Formula  System  Theory  Remark  Ga 1s binding energy shift without final-state effects, relative to the Ga average in the defect-free film [eV]  Ga 1s binding energy shift in the initial-state approximation, relative to the same atom without the defect [eV]
amorphous multicomponent oxide with In, Ga and Zn cations in a mole ratio of 5:1:6  Ga atom (bonded to 4 O; 3.94 Å from the defect) at an O vacancy holding one H (charge -1; as H on metal; the missing O was bonded to 2 In and 2 Zn; nearest metals Zn at 2.0 Å, Zn at 2.1 Å, In at 2.1 Å, In at 2.3 Å and In at 3.7 Å)  r2SCAN  not checked against measurements; a learned potential made the glass; metals trap two of the electrons, and in HSE06 such forms are almost never as stable as charge +1; includes a lasting rearrangement of the glass; without the cell's charged background, about 0.2 eV higher per unit of positive charge; with the core hole its sign may differ  -0.35  -0.19
amorphous Ga2O3  Ga atom (with a share of the trapped electrons; neighbours O at 1.83, 1.89 and 1.97 Å; nearest metal Ga at 2.45 Å; 1.73 Å from the defect) at an O vacancy (charge 0; the missing O was bonded to 3 Ga; nearest metals Ga at 1.3 Å, Ga at 1.7 Å, Ga at 3.0 Å, Ga at 3.2 Å and Ga at 3.3 Å)  r2SCAN  not checked against measurements; a learned potential made the glass; includes a lasting rearrangement of the glass; with the core hole its sign may differ  0.15  -0.01